DFT results

Crystal & Space group & System & Method & Remark & Result \\
\hline
Rh$_3$Zn & I4/mmm & neutral oxygen in an interstitial position, simulation box of 32 atoms & r²SCAN & - & density of states within about 0.4 eV of the Fermi level 0.834 states/eV per atom \\
NbRh$_5$ & - & (100)-oriented slab, ca. 8 Å thick, outermost niobium exchanged for tantalum & LDA & - & density of states within about 0.2 eV of the Fermi level 1.361 states/eV per atom \\
YSeO$_3$F & P2$_1$/c & gallium atom occupying a selenium lattice site, substitution level 1/4 & r²SCAN & - & lattice constant a 6.742 Å; lattice constant b 6.790 Å; lattice constant c 7.163 Å; mean distance from the doped site to its 3 nearest neighbours 1.770 Å; change in volume per atom -0.171 % \\
ordered Mg$_{0.2}$Cd$_{0.8}$Se & Cm & - & HSE12s & - & mean electron mass 0.14 m_e \\
La$_2$NiGa$_6$ & Fm$\bar{3}$m & - & PET-OMat-S (machine-learned potential) & - & energy of formation -0.58 eV/atom \\
1T-hafnium ditelluride & - & palladium atom occupying a hafnium lattice site, substitution level 1/9 & HSE & - & density of states within about 0.4 eV of the Fermi level 0.212 states/eV per atom \\
MgRh$_2$Al & P4/mmm & (110)-oriented surface, film thickness 8.5 Å & HSE & - & work function 4.42 eV \\
CsGaBr4 & Pnma & (100) surface, 12.2 Å film & TASK & - & ionization energy 7.32 eV \\
ordered Mg$_{0.5}$Zn$_{0.5}$Se & Pna2$_1$ & (110)-oriented surface, film thickness 10.7 Å & GGA-PBEsol & - & electron affinity 3.76 eV \\
Ti$_3$CuZn$_2$ & P4/mmm & (110)-oriented surface, film thickness 3.9 Å & HSE & doubtful: it includes the strain energy of another functional's geometry & surface energy 1.83 J/m2 \\
BaPt$_2$InSn & P$\bar{1}$ & neutral antisite tin on the indium sublattice, 30-atom supercell, elemental reference states & r²SCAN & - & defect formation energy -0.17 eV \\
Ti$_{12}$ZnGa$_3$ & P4/mmm & germanium atom occupying a gallium lattice site (site 2 of 2), substitution level 1/6 & r²SCAN & - & density of states within about 0.4 eV of the Fermi level 1.074 states/eV per atom \\